Calculated properties

With r²SCAN, we obtain for a (001) surface slab of Zr₃Sn (about 10 Å thick) a density of states within about 0.2 eV of the Fermi level of 1.174 states/eV per atom. With r²SCAN, we obtain for the (101̄1) surface of V₂Pd₂C (R3̄m, rhombohedral) (4.9 Å film) a work function of 4.30 eV. With PET-MAD-S 1.6+D3(BJ) (machine-learned potential), we obtain for K2Cd3SnP4 (Cm) a formation energy of -0.39 eV per atom. With r²SCAN, we obtain for Ca substituting for Sr (3-fold site) in Sr5Bi3 (P63/mcm) (1 in 20) a density of states within about 0.4 eV of the Fermi level of 0.267 states/eV per atom. With GGA-PBEsol, we obtain for PdAgS₄ (P2/c, monoclinic) a density of states within about 0.4 eV of the Fermi level of 0.499 states/eV per atom. Calculations on the (10-10) surface of Zr3IrRh2Zn3 (P-62m) (6.3 Å film) with HSE yield a computed band gap of 0.00 eV. With HSE12, we obtain for the (010) surface of Al₃BNP₃ (Cm, monoclinic) (3.5 Å film) a computed band gap of 3.31 eV. With r²SCAN, we obtain for ZrSbSe (Immm) an elastic Debye temperature of 315.0 K. Calculations on WFe₂Al (P4/mmm, tetragonal) with r2SCAN+SOC yield a density of states within about 0.2 eV of the Fermi level of 0.854 states/eV per atom. Calculations on the point defect Hf(Ga) in GaP (gallium monophosphide) (1 in 16) with SCAN (remark: doubtful: the moment doesn't fit the electron count, so bands are partly filled on this k-mesh) yield a net spin moment of the cell of 0.852 μB and a largest spin moment on one atom of 0.318 μB. Calculations on Zr substituting for Nb (15-fold site) in Nb5AlSn2 (C2/c) (1 in 20) with r2SCAN+SOC (remark: doubtful: it includes the strain energy of another functional's geometry) yield a substitution energy of -0.45 eV. With vdW-DF3-opt2, we obtain for Pb₆SSe₃Te₂ (C2/m, monoclinic) a computed widest gap near the Fermi level of 0.472 eV and a computed gap between filled and empty levels of 0.472 eV. With HSE06+D3(BJ), we obtain for Sn substituting for Ga (site 4 of 6) in Ga6Te3SeS2 (Cm) (1 in 18) a computed widest gap near the Fermi level of 1.171 eV and a computed gap between filled and empty levels of 0.000 eV. Calculations on the (100) surface of KTlCu₂Cl₄ (I222, orthorhombic) (11.0 Å film) with GGA-PBEsol yield an electron affinity of 3.51 eV. With r2SCAN+SOC, we obtain for the (010) surface of Ga₃NAsSb (Imm2, orthorhombic) (7.8 Å film) (remark: doubtful: the k-mesh, or the interpolation on it, may be too coarse) a density of states within about 0.2 eV of the Fermi level of 0.143 states/eV per atom. Calculations on the (11-20) surface of Sr2CN2F2 (P-3m1) (4.0 Å film) with r2SCAN+D4 yield an ionization energy of 4.70 eV. With GGA-PBEsol, we obtain for In substituting for Co in CsCl-type CoSi (Pm-3m) (3.12% In) a density of states within about 0.4 eV of the Fermi level of 0.715 states/eV per atom, a spin polarisation near the Fermi level of -27.98 % and a largest spin moment on one atom of 0.512 μB. With PET-MAD-S 1.6 (machine-learned potential), we obtain for TaZn₃ (P6₃/mmc, hexagonal) a volume of 14.7 Å³ per atom. Calculations on the (110) surface of FrK₂As (Fm3̄m, cubic) (11.7 Å film) with HISS yield an ionization energy of 2.42 eV. Calculations on the point defect V(Au)× (site 4 of 4) in Mg₂MnAu₉ (P4/mmm, tetragonal) (24-atom cell) with BEEF-vdW yield a density of states within about 0.4 eV of the Fermi level of 0.353 states/eV per atom, a spin polarisation near the Fermi level of -19.47 %, a net spin moment of the cell of 8.995 μB and a largest spin moment on one atom of 4.141 μB. With HSE, we obtain for the point defect Sb(Ge) in FeNi₂GeO₆ (R3, rhombohedral) (1 in 4) (remark: doubtful: the cells may differ in a second way, such as a distortion that only some of them made, so their differences needn't come from the stated change) a density of states within about 0.4 eV of the Fermi level of 0.001 states/eV per atom. With HSE, we obtain for the (112̄0) surface of Ru₂Co₃Ni (P3m1, trigonal) (3.9 Å film) (remark: doubtful) a work function of 4.20 eV. Calculations on the point defect Cu(Al) in L10 titanium monoaluminide (1 in 16) with HSE (remark: doubtful: it includes the strain energy of another functional's geometry) yield a substitution energy of 1.00 eV. With EV93, we obtain for the (010) surface of Rb₂Li₂PbO₄ (C2/m, monoclinic) (3.4 Å film) an ionization energy of 3.27 eV.